We ran PBE0-D3(BJ)//ωB97X-D3(BJ) on the gas-phase dissociative electron attachment e⁻ + ZnMe2(NMe3) → ZnMe(NMe3)⁻ (as loosely held pieces) + CH3 (remark: not checked against measurements) and found that its E_th (thermochemical, 0 K) is 2.51 eV.